Crystal  Case  Theory  Remark  Result
amorphous SiO2 bearing 4.1 OH groups per square nanometer  S atom (in a molecule with no bond to the surface; bonded to H and C; accepting 2 H bonds from O) of intact adsorbed BuSH, coverage 0.69 × 10¹⁴ cm⁻²  HSE06 ΔSCF on r2SCAN+rVV10 geometries  not checked against measurements; one small patch, and a learned potential made the glass; the surface is metastable, as it has a lower form  core-level S 2p3/2 binding-energy shift (relative to S bonded to H and C in gaseous BuSH) 0.53 eV
pristine Co(0001)  S atom (in C4H9S; bonded to C, and to 3 Co of the surface) of reacted BuSH (split into C4H9S (on Co) and H (on Co)), coverage 1.19 × 10¹⁴ cm⁻²  r2SCAN ΔSCF on r2SCAN+rVV10 geometries  not checked against measurements; other products may be lower  core-level S 2p3/2 binding-energy shift (relative to S bonded to H and C in gaseous BuSH, after adding the adsorbate-free surface's work function) -1.99 eV; initial-state part of the S 2p3/2 shift (relative to S bonded to H and C in gaseous BuSH, after adding the adsorbate-free surface's work function) 1.66 eV; final-state (screening) part of the S 2p3/2 shift (relative to S bonded to H and C in gaseous BuSH, after adding the adsorbate-free surface's work function) -3.65 eV
Ru(0001) with one fcc-bound H atom per top-layer Ru atom  S atom (in CHOS; bonded to C, and to 3 Ru of the surface) of reacted COS (turned into CHOS (with H from the slab, on Ru)), coverage 0.99 × 10¹⁴ cm⁻²  PBEsol ΔSCF on r2SCAN+rVV10 geometries  not checked against measurements; other products may be lower  ΔE_B(S 2p3/2) relative to C-bonded S in COS gas with the surface's pre-adsorption work function added -3.32 eV
bare RuAl(110)  S atom (bonded to H and C, and to 2 Ru of the surface) of intact adsorbed EtSH, coverage 1.00 per nm²  r2SCAN ΔSCF on r2SCAN+rVV10 geometries  not checked against measurements; at best metastable, as a reacted form is lower  core-level S 2p3/2 binding-energy shift (relative to S bonded to H and C in gaseous EtSH, after adding the adsorbate-free surface's work function) -0.31 eV; initial-state part of the S 2p3/2 shift (relative to S bonded to H and C in gaseous EtSH, after adding the adsorbate-free surface's work function) 3.07 eV; final-state (screening) part of the S 2p3/2 shift (relative to S bonded to H and C in gaseous EtSH, after adding the adsorbate-free surface's work function) -3.38 eV
pristine Ir(111)  S atom (bonded to 2 H, and to Ir of the surface) of intact adsorbed H2S, coverage 0.98 × 10¹⁴ cm⁻²  RPBE ΔSCF on r2SCAN+rVV10 geometries  not checked against measurements; at best metastable, as a reacted form is lower  ΔBE(S 2p3/2) vs. S bonded to 2 H in gas-phase H2S, after adding the work function Φ of the adsorbate-free surface -0.93 eV
p(2×2) asymmetric-dimer reconstruction of clean Si(100)  S atom (in OS; bonded to O, and to Si of the surface) of reacted SOCl2 (split into OS (on Si) and 2 × Cl (on Si)), coverage 0.85 × 10¹⁴ cm⁻²  r2SCAN ΔSCF on r2SCAN+rVV10 geometries  not checked against measurements; other products may be lower; less sure, as electrons probably drifted into a level that the hole pulls down  S 2p3/2 binding energy shift vs. gaseous SOCl2 (reference S bonded to O and 2 Cl) -6.66 eV; final-state (screening) part of the S 2p3/2 shift (relative to S bonded to O and 2 Cl in gaseous SOCl2) -2.92 eV
bare a-Al2O3 surface  S atom (bonded to 2 H, and to Al of the surface; donating an H bond to O) of intact adsorbed H2S, coverage 0.90 × 10¹⁴ cm⁻²  PBEsol ΔSCF on r2SCAN+rVV10 geometries  not checked against measurements; one small patch, and a learned potential made the glass; at best metastable, as a reacted form is lower  shift in S 2p3/2 core ionisation energy relative to sulfur attached to 2 H in H2S gas 0.25 eV
hydroxylated monoclinic HfO2(-111), with 2.3 terminal OH and 2.3 bridging OH per nm²  S atom (bonded to 2 H, and to Hf of the surface; donating an H bond to O) of intact adsorbed H2S, coverage 0.76 per nm²  PBEsol ΔSCF on r2SCAN+rVV10 geometries  not checked against measurements  shift in S 2p3/2 core ionisation energy relative to sulfur attached to 2 H in H2S gas -1.86 eV
pristine Mo(110)  S atom (bonded to H and C, and to 2 Mo of the surface) of intact adsorbed PhSH, coverage 0.89 × 10¹⁴ cm⁻²  PBEsol ΔSCF on r2SCAN+rVV10 geometries  not checked against measurements; at best metastable, as a reacted form is lower  core-level S 2p3/2 binding-energy shift (relative to S bonded to H and C in gaseous PhSH, after adding the adsorbate-free surface's work function) -0.57 eV
bixbyite-phase In2O3(111) after hydroxylation, with 3.4 OH/nm² in bridging positions  S atom (in C2H5S; bonded to C, and to In of the surface; accepting 2 H bonds from O) of reacted EtSH (split into C2H5S (on In) and H (on O)), coverage 0.56 × 10¹⁴ cm⁻²  PBEsol ΔSCF on r2SCAN+rVV10 geometries  not checked against measurements; other products may be lower  S 2p3/2 CLS (ref. S bonded to H and C in EtSH gas) -3.19 eV
clean CoSi2(111) surface with Si–Co–Si trilayer termination  S atom (bonded to 3 Si of the surface) of adsorbed atomic S, coverage 0.91 × 10¹⁴ cm⁻²  RPBE ΔSCF on r2SCAN+rVV10 geometries  not checked against measurements; a bond of the surface opens  ΔBE(S 2p3/2) vs. S bonded to 2 H in gas-phase H2S, after adding the work function Φ of the adsorbate-free surface -3.45 eV
pristine Rh(111)  S atom (bonded to H and C, and to 2 Rh of the surface) of intact adsorbed BuSH, coverage 1.01 × 10¹⁴ cm⁻²  r2SCAN ΔSCF on r2SCAN+rVV10 geometries  not checked against measurements; at best metastable, as a reacted form is lower  core-level S 2p3/2 binding-energy shift (relative to S bonded to H and C in gaseous BuSH, after adding the adsorbate-free surface's work function) 0.09 eV; initial-state part of the S 2p3/2 shift (relative to S bonded to H and C in gaseous BuSH, after adding the adsorbate-free surface's work function) 3.49 eV; final-state (screening) part of the S 2p3/2 shift (relative to S bonded to H and C in gaseous BuSH, after adding the adsorbate-free surface's work function) -3.40 eV
bare monoclinic ZrO2(-111)  S atom (bonded to H and C, and to Zr of the surface; donating an H bond to O) of intact adsorbed EtSH, coverage 0.75 per nm²  r2SCAN ΔSCF on r2SCAN+rVV10 geometries  not checked against measurements  S 2p3/2 CLS (ref. S bonded to H and C in EtSH gas) -0.87 eV; initial-state part of the S 2p3/2 shift (relative to S bonded to H and C in gaseous EtSH) 0.85 eV; final-state (screening) part of the S 2p3/2 shift (relative to S bonded to H and C in gaseous EtSH) -1.72 eV
bare Cu(111)  S atom (bonded to H, and to 3 Cu of the surface) of intact adsorbed SH, coverage 1.14 per nm²  PBEsol ΔSCF on r2SCAN+rVV10 geometries  not checked against measurements  ΔBE(S 2p3/2) vs. S bonded to 2 H in gas-phase H2S, after adding the work function Φ of the adsorbate-free surface -3.23 eV
bare C54-TiSi2(001)  S atom (in SH; bonded to H, and to Si and Ti of the surface) of reacted H2S (split into SH (on Si and Ti) and H (on Si and Ti)), coverage 0.64 per nm²  PBEsol ΔSCF on r2SCAN+rVV10 geometries  not checked against measurements; the thin slab distorts; the surface is metastable, as it has a lower form; other products may be lower  ΔBE(S 2p3/2) vs. S bonded to 2 H in gas-phase H2S, after adding the work function Φ of the adsorbate-free surface -3.81 eV
pristine NiSi(010) in the Pnma setting with b as the smallest lattice parameter  S atom (in F3S; bonded to 3 F, and to Ni of the surface) of reacted SF6 (split into F3S (on Ni) and 3 × F (on Si)), coverage 0.89 × 10¹⁴ cm⁻²  PBEsol ΔSCF on r2SCAN+rVV10 geometries  not checked against measurements; the thin slab distorts; the surface is metastable, as it has a lower form; other products may be lower  ΔBE(S 2p3/2) vs. S bonded to 6 F in gas-phase SF6, after adding the work function Φ of the adsorbate-free surface -7.49 eV
bare (110) face of InP  S atom (bonded to H and C, and to In of the surface) of intact adsorbed EtSH, coverage 0.68 × 10¹⁴ cm⁻²  PBEsol ΔSCF on r2SCAN+rVV10 geometries  not checked against measurements  S 2p3/2 CLS (ref. S bonded to H and C in EtSH gas) -0.62 eV
bare, distorted (100) surface of cubic TaN  S atom (bonded to H and C, and to Ta of the surface) of intact adsorbed EtSH, coverage 0.65 × 10¹⁴ cm⁻²  PBEsol ΔSCF on r2SCAN+rVV10 geometries  not checked against measurements; the thin slab distorts; the surface is metastable, as it has a lower form; the slab is probably too thin, so it may be 0.4 eV off  core-level S 2p3/2 binding-energy shift (relative to S bonded to H and C in gaseous EtSH, after adding the adsorbate-free surface's work function) -1.54 eV
bare (110) face of NiAl  S atom (bonded to H and C, and to Ni of the surface) of intact adsorbed MeSH, coverage 1.08 × 10¹⁴ cm⁻²  r2SCAN ΔSCF on r2SCAN+rVV10 geometries  not checked against measurements  core-level S 2p3/2 binding-energy shift (relative to S bonded to H and C in gaseous MeSH, after adding the adsorbate-free surface's work function) -0.84 eV; initial-state part of the S 2p3/2 shift (relative to S bonded to H and C in gaseous MeSH, after adding the adsorbate-free surface's work function) 2.34 eV; final-state (screening) part of the S 2p3/2 shift (relative to S bonded to H and C in gaseous MeSH, after adding the adsorbate-free surface's work function) -3.18 eV
clean β-Si3N4(0001) slab  S atom (bonded to 2 H, and to Si of the surface) of intact adsorbed H2S, coverage 0.67 × 10¹⁴ cm⁻²  HSE06 ΔSCF on r2SCAN+rVV10 geometries  not checked against measurements; the surface is metastable, as it has a lower form; at best metastable, as a reacted form is lower  shift in S 2p3/2 core ionisation energy relative to sulfur attached to 2 H in H2S gas 0.80 eV
TiN(111), with a full layer of O in the places of the next N, and H on one O in three  S atom (in F4S, which has no bond to the surface; bonded to 4 F) of reacted SF6 (split into F4S (with no bond to the surface) and 2 × F (on Ti)), coverage 1.08 per nm²  PBEsol ΔSCF on r2SCAN+rVV10 geometries  not checked against measurements; an idealized termination; other products may be lower; a charge-transfer final state, so the main line may lie higher  ΔBE(S 2p3/2) vs. S bonded to 6 F in gas-phase SF6, after adding the work function Φ of the adsorbate-free surface -7.87 eV